AlNi3Te4 (I-42m)
functional: PBEsol+DMFT
largest lasting moment of a d shell in the paramagnet: 0.238 μB
largest instantaneous moment of a d shell: 1.021 μB
mass enhancement of the quasiparticles: 1.646

Zn2HgS3 (R3m), (11-20) facet, film thickness 7.8 Å
functional: DFT-PBEsol
surface energy: 0.32 J/m2

InPt6Co (Pmmm), ruthenium substitutional on cobalt, sublattice concentration 1/4
functional: DFT-PBEsol
lattice constant a: 3.914 Å
lattice constant b: 3.917 Å
lattice constant c: 7.878 Å
mean distance from the doped site to its 12 nearest neighbours: 2.733 Å
change in volume per atom: 0.479 %

NiMoAs (P-62m), germanium substitutional on arsenic (3-fold site), sublattice concentration 1/9
functional: SG4
density of states within about 0.4 eV of the Fermi level: 0.713 states/eV per atom

paramelaconite (Cu4O3), indium substitutional on copper (4-fold site), sublattice concentration 1/16
functional: DFT (r2SCAN)
lattice constant a: 5.889 Å
lattice constant c: 9.929 Å
mean distance from the doped site to its 4 nearest neighbours: 2.109 Å
change in volume per atom: 3.826 %

InGaZnO4 (R3m), neutral S interstitial, 28-atom cell, from the pure elements
functional: MACE-MPA-0 (machine-learned potential)
defect formation energy: 3.48 eV

Bi2In6Ni (P-62m), (10-10) facet, film thickness 13.8 Å
functional: DFT (r2SCAN)
mean distance to the nearest neighbour: 2.826 Å
distance between the film's outermost nuclei: 11.58 Å
shortest distance between two atoms: 2.639 Å

La5Sn3O (Fmmm), F substituting for O, 1 in 4
functional: SOGGA
remark: doubtful: it includes the strain energy of another functional's geometry
substitution energy: 0.51 eV

InLiK2As2 (Cmce), (110) facet, film thickness 14.8 Å
functional: PBEsol+D3(BJ)
calculated smallest direct gap: 0.700 eV

BiAgSr2 (Fm-3m), (110) facet, film thickness 11.2 Å
functional: optB86b-vdW
ionization energy: 3.14 eV

ζ′-SnAu5, beryllium substitutional on gold (next to 10 Au and 2 Sn), sublattice concentration 1/20
functional: hybrid DFT (HSE06)
remark: doubtful: it includes the strain energy of another functional's geometry
substitution energy: 0.54 eV

Zn2RhIr2Y3Mg (Amm2)
functional: hybrid DFT (HSE06)
density of states within about 0.2 eV of the Fermi level: 0.429 states/eV per atom

W2ZrO8, two-dimensional structure
functional: DFT (r2SCAN)
electron affinity: 5.20 eV

Au4Cu2Zn3 (C2/m), (010) surface, 3.8 Å film
functional: hybrid DFT (HSE06)
work function: 4.42 eV

YFe4As2 (P42/mnm), (100) surface, 3.6 Å film
functional: MS-PBEl
net moment: 1.25 μB/atom

Fe3Pt2Pd2Ni3 (P4mm), Co substituting for Ni (next to 4 Fe, 4 Ni and 4 Pt), 16.7% Co
functional: DFT (LDA)
density of states within about 0.4 eV of the Fermi level: 1.191 states/eV per atom
spin polarisation near the Fermi level: -37.75 %
net spin moment of the cell: 23.79 μB
largest spin moment on one atom: 2.820 μB

CoPd2 (C2/m), (001) surface, 17.8 Å film
functional: DFT (r2SCAN)
surface energy: 1.41 J/m2

AlS (Pnnm)
functional: DFT-PBEsol
volume: 22.6 Å³/atom

ZnPtRhHf (I-4m2), neutral antisite platinum on the zinc sublattice, calculated in a cell of 32 atoms
functional: MS-B86bl
density of states within about 0.4 eV of the Fermi level: 0.304 states/eV per atom

AgBS2 (I-42d)
functional: DFT (r2SCAN)
shear modulus (Hill average): 24.86 GPa
Young's modulus (Hill average): 68.84 GPa
elastic constant C11: 151.5 GPa
elastic constant C12: 81.46 GPa
elastic constant C13: 82.63 GPa
elastic constant C33: 110.4 GPa

Sn2CaSe3 (C2/m), antimony substitutional on calcium, sublattice concentration 1/5
functional: DFT-PBEsol
lattice constant a: 7.290 Å
lattice constant b: 12.67 Å
lattice constant c: 4.197 Å
mean distance from the doped site to its 6 nearest neighbours: 2.904 Å
change in volume per atom: 0.145 %

Y2CS (P63/mmc)
functional: hybrid DFT (HSE06)
volume: 19.1 Å³/atom

Zn3SSeTe (Imm2), phosphorus substitutional on selenium, sublattice concentration 1/5
functional: DFT-PBEsol
substitution energy: 1.61 eV

WCo2Ni (I4/mmm), (100) surface, 7.2 Å film
functional: r2SCAN+rVV10
calculated band gap: 0.00 eV